DFT results

r2SCAN predicts that the (103) facet of Fe2NdSi2 [I4/mmm] has a surface energy of 1.47 J/m².
r2SCAN gives the (210) facet of Ti2GeN4 [Fd-3m] a surface energy of 1.79 J/m².
r2SCAN gives the (-211) facet of Zr11HgPb12O36 [P1] (remark: perhaps lowered by a distortion) a surface energy of 0.80 J/m².
r2SCAN predicts that the (001) facet of RhAcSi3 [Cmmm] has a surface energy of 1.10 J/m².
r2SCAN gives the (110) facet of TiBi2O5 [Cmc21] a surface energy of 0.77 J/m².
r2SCAN predicts that the (100) facet of ordered Mg0.5Cd0.5Se0.375S0.625 [P-4m2] has a surface energy of 0.51 J/m².
r2SCAN+rVV10 predicts that the (310) facet of skutterudite iridium triantimonide (remark: may be polar) has a surface energy of 1.33 J/m².
r2SCAN predicts that the (100) surface of RaRh2P4 [I4/mmm] has a surface energy of 0.75 J/m².
r2SCAN+rVV10 gives the (100) surface of BiZnO2Cl [P21/m] a surface energy of 0.37 J/m².
r2SCAN predicts that the (110) facet of AlTaOs2 [Fm-3m] has a surface energy of 3.14 J/m².
r2SCAN+rVV10 predicts that the (100) facet of DyLaO2Cl2 [P4mm] has a surface energy of 1.01 J/m².
r2SCAN+rVV10 gives the (310) facet of CaNaCs2H5 [I4mm] a surface energy of 0.33 J/m².